Task: estimate the r2SCAN+rVV10 with HSE06 band edges result for Ta_W in 2H-WTe2.
Answer: trap level E_t − E_v (0/-1) 0.08 eV and trap depth E_c − E_t (0/-1) 1.16 eV

Task: estimate the DFT-HSE06 result for H_i in ordered Cd0.5Zn0.5Te (space group P3m1).
Answer: trap level E_t − E_v (+1/-1) 1.04 eV and trap depth E_c − E_t (+1/-1) 0.65 eV

Task: estimate the DFT-r2SCAN result for a chemically disordered alloy of Ni0.5V0.5B (space group Cmcm).
Answer: volume 8.6 Å³/atom

Q: What does r2SCAN+rVV10 with HSE06 band edges give for P_S in InGeS3 (space group P-31m)?
A: The unpaired electron number in the q = +1 state is 0.00, the unpaired electron number in the q = 0 state is 1 and the unpaired electron number in the q = -1 state is 0.00.

Task: estimate the r2SCAN+rVV10 with HSE06 band edges result for Nb on Mo's site in 2H-MoSeS (space group P63mc) (in the growth that favours it most).
Answer: formation energy with the Fermi level at midgap -0.23 eV

Task: estimate the DFT-HSE06 result for the ordered Ba0.5Sr0.5As (11-20) surface (space group P-62m) (outermost layer 2 Ba, subsurface Ba, from the bulk band edges).
Answer: ionization potential (IP) 1.93 eV

Task: estimate the DFT-r2SCAN result for the RbAu5 (11-21) surface (space group P6/mmm) (outermost layer half a plane of Au, subsurface RbAu4).
Answer: E_surf 0.67 J/m²

Task: estimate the r2SCAN+U result for the Cs2CoO3 (001) surface (space group Cmce) (outermost layer CsO, subsurface CsO and Co, from the bulk band edges).
Answer: ionization potential (IP) 4.19 eV